Calculated properties

Ge at the coincidence interface between Ru(0001) and bcc Ta(110) (1 solute per 0.76 nm², 6:5 surface unit cell match, twist angle 19.5°, Ta strain 0.2% and -1.8%) was studied in DFT (r2SCAN) (remark: not checked against measurements; an idealized interface, with no sites tried inside the Ta; the conductor would break within itself first), where its free-surface segregation energy from a substitutional site in bulk Ru (negative if bound) (solute on the Ru fracture surface) equals -1.70 eV.
Within DFT (r2SCAN), Pd at the Ru/TiN coincidence phase boundary, (0001) plane of Ru against the N-terminated (111) plane of TiN (interfacial solute density of one atom per 1.01 nm², 16:13 surface cells in coincidence at 13.9°, TiN side strained by 0.3% and 0.3%) (remark: not checked against measurements; an idealized interface, with no sites tried inside the TiN) is found to have a free-surface segregation energy from a substitutional site in bulk Ru (negative if bound) (solute on the TiN fracture surface) of 0.49 eV.
In at the symmetric [1-100] tilt grain boundary with (11-21) boundary plane in hcp Ru (one segregated atom for every 0.84 nm² of boundary) was studied in DFT (r2SCAN) (remark: not checked against measurements; the host has moments that may be an artifact), where its free-surface segregation energy from a substitutional site in bulk Ru (negative if bound) (solute left where the cleavage finds it) equals -2.43 eV.
chromium segregated at the Ru(0001)∥Si-terminated 3C-SiC(111) coincidence interface (interfacial solute density of one atom per 0.76 nm², 4:3 surface cells in coincidence at 30°, SiC side strained by 1.4% and 1.4%) was studied in DFT (r2SCAN) (remark: not checked against measurements; an idealized interface, with no sites tried inside the SiC), where its free-surface segregation energy from a substitutional site in bulk Ru (negative if bound) (solute on the Ru fracture surface) equals -0.32 eV.